Au2CuIn (I4/mmm) by PET-OMat-S (machine-learned potential) (remark: without LO-TO splitting) → highest zone-center phonon 149 cm⁻¹
SnGe3Si6 (R3m), +2.4% biaxial strain in the (0001) plane by MACE-MPA-0 (machine-learned potential) → volume 23 Å³ per atom
ordered RbCuS0.5Se0.5 (Amm2) by GGA-PBEsol (remark: doubtful) → hole mass (harmonic mean over directions) 0.565 m_e
ordered In0.25Al0.75As0.25Sb0.75 (R3m) by MS0 → volume 29 Å³ per atom
Ga3LaSc2 (P4/mmm), under biaxial strain of -1.6% in the (001) plane by HSE → lowest optical phonon at the zone centre (negative if imaginary) 79.06 cm⁻¹
Ga3Hf2Ni (R-3m) by GGA-PBEsol → volume 15 Å³ per atom
Ag2Au3 (I4/mmm) by r²SCAN (remark: doubtful) → density of states within about 0.2 eV of the Fermi level 0.222 states/eV per atom
Cu2GaZn3 (P-4m2) by GGA-PBEsol → elastic constant C33 116.5 GPa, elastic constant C44 27.33 GPa, Drude plasma energy (mean over directions) 8.975 eV, Drude plasma energy (in the basal plane) 9.064 eV, Drude plasma energy (along c) 8.793 eV, resistivity times mean free path, ρλ (mean over directions) 7.347 10⁻¹⁶ Ω m²